First-principles data

## C9H11NS3 (space group #1)
LDA results
hole effective mass (harmonic mean over directions): 3.109 mₑ